Computed values

Q: What does DFT-r2SCAN give for tetragonal BaNiCuP$_2$ (space group I$\bar{4}$m2)?
A: The B$_0$ is 74 GPa.

Q: What does r²SCAN+rVV10 give for C38H18O12S2 (space group P-1)?
A: The E$_{hull}$ is 256 meV/atom, the E$_{coh}$ is 5.61 eV per atom and the crystallographic density D$_x$ is 1.81 g/cm³.

Q: What does DFT-r2SCAN give for tetragonal La$_2$TiIr$_3$Ge$_4$ (space group P$\bar{4}$m2)?
A: The electronic DOS at the Fermi energy is 0.68 per eV per atom.

Task: estimate the DFT-r2SCAN result for TiV2Ni (space group P4mm) (remark: With all its spins parallel, the crystal lies 26 meV per spin above this order in r2SCAN, which is far less than in the model. So its spins don't follow the model, and none of these values can be relied on).
Answer: antiferromagnetic-to-paramagnetic transition temperature 217 K, T$_{MFA}$ 414 K, T$_{CW}$ -541 K, magnon band width 270 meV, maximum magnon propagation speed 78 km s⁻¹ and minimum magnon velocity v$_{min}$ 36 km s⁻¹

Q: What does r²SCAN+rVV10 give for monoclinic FrNbS$_4$ (space group C2/c)?
A: The average QTAIM charge of Fr is 0.86 e, the average QTAIM charge of Nb is 1.99 e and the average QTAIM charge of S is -0.71 e.

Q: What does DFT-r2SCAN give for TiFeNi14 (space group P4/mmm)?
A: The mean Ti Bader volume is 8.7 Å³, the mean Fe Bader volume is 10.0 Å³ and the mean Ni Bader volume is 11.1 Å³.

Q: What does DFT-r2SCAN give for trigonal ordered Ba$_{0.5}$Ca$_{0.5}$Ga$_2$O$_4$ (space group P$\bar{3}$1m)?
A: The effective mass of electrons in the (001) plane is 0.35 m₀ and the electron effective mass along the c axis is 0.40 m₀.

Task: estimate the r²SCAN+rVV10 result for monoclinic Cs$_2$H$_2$Te (space group C2/c).
Answer: calculated VBM–CBM gap 3.06 eV

Q: What does DFT-r2SCAN give for SrRhPt2Ga4 (space group R-3m)?
A: The real part of the dielectric function at 633 nm is -0.28 and the optical dielectric constant (imaginary part, 633 nm) is 15.

Q: What does r²SCAN+U shifted to the HSE06 gap give for monoclinic Fe$_3$(SO$_4$)$_4$·2H$_2$O (space group P2$_1$/c)?
A: The index of refraction for b-polarized light (589 nm) is 1.75, the index of refraction at 589 nm for light polarized 5° from the c-axis is 1.82 and the refractive index nearly perpendicular to (100) at a wavelength of 589 nm is 1.89.

Task: estimate the DFT-r2SCAN result for monoclinic Ca$_3$Pt$_2$Ge$_4$ (space group C2/m).
Answer: real part of the dielectric function at 633 nm -2.6 and optical dielectric constant (imaginary part, 633 nm) 16

Q: What does DFT-r2SCAN give for orthorhombic Ba$_3$Zn$_{11}$ (space group Immm)?
A: The ε$_2$ at 0.5 eV excluding the intraband (Drude) term is 79, the ε$_2$ at 0.75 eV excluding the intraband (Drude) term is 65, the ε$_2$ at 1 eV excluding the intraband (Drude) term is 39, the ε$_2$ at 1.25 eV excluding the intraband (Drude) term is 30, the ε$_2$ at 1.5 eV excluding the intraband (Drude) term is 26 and the ε$_2$ at 2 eV excluding the intraband (Drude) term is 19.